Simulation summary

[r2SCAN+rVV10] Ba2PtGeBN (Imm2): bulk modulus B = 55 GPa
[r2SCAN+rVV10] (110) Na3Ca2Th3F18 surface (I-43m): ionization potential (IP) = 2.85 eV
[DFT-HSE06] AcVO4 (I4_1/amd): calculated direct band gap = 4.74 eV
[r2SCAN+rVV10] Cu2NiGe (Pmmn): atomic volume = 11.7 Å³/atom
[r2SCAN+U] cobalt blue (CoAl2O4): shear modulus G = 100 GPa, E = 260 GPa [lab value: Young's modulus = 285 GPa (ceramic, 298 K, extrapolated to zero porosity)]
[DFT-r2SCAN] Tm2Rh3Ge (R-3m), (01-12) surface, another cut: E_vac − EF = 3.84 eV
[PET-MAD, on structures that it relaxed and DFT didn't] (310) Cu7Ge2 surface (C2/m) (remark: on (310), next to Cu): activation energy for dissociative chemisorption of H2(g) (ML potential energies and geometries) = 0.38 eV, transition-state energy for H2 dissociation (MLIP energies and geometries) = 0.38 eV, H2 dissociation final-state energy EFS (adjacent fragments, ML potential energies and geometries) = -0.73 eV
[DFT-r2SCAN] Hf2Si3 (Pmma): magnetic moment per atom = 0.00 μB per atom
[DFT-r2SCAN] ordered Hf0.25Ti0.75Si (Pm): magnetic moment per atom = 0.00 μB per atom
[r2SCAN+rVV10] Bi3SbTe6 (P2_1/m): bulk modulus B = 26 GPa
[DFT-r2SCAN] AgInSi2O6 (C2/c): atomic volume = 11.9 Å³/atom
[the study of a defect (r2SCAN+rVV10, against HSE06's band edges, with one trapped carrier's self-interaction removed)] K2Ag(HF2)I2 (C222_1), V_H defect: defect formation energy (DFE) with EF at the center of the band gap, under defect-favoring growth conditions = -0.15 eV